- LuYCo4 (space group F-43m), transition: Curie: r2SCAN linear response mean-field Curie temperature by linear response 1031 K, Curie-Weiss temperature by linear response 1031 K, magnon bandwidth by linear response 705 meV, spin-wave stiffness by linear response 613 meV Å²
- Ag4Mn (space group I4/m, #87), transition: Curie: r2SCAN linear response mean-field Curie temperature by linear response 453 K, Curie-Weiss temperature by linear response 453 K, magnon bandwidth by linear response 74 meV
- Fe5O8 (space group P4332, #212), transition: Curie: r2SCAN linear response mean-field Curie temperature by linear response 1413 K, Curie-Weiss temperature by linear response -1310 K, spin-wave stiffness by linear response 1763 meV Å²
- Co4Zn9 (space group I-43m, #217), transition: Curie: r2SCAN linear response mean-field Curie temperature by linear response 1662 K, Curie-Weiss temperature by linear response 1660 K, magnon bandwidth by linear response 726 meV, spin-wave stiffness by linear response 500 meV Å²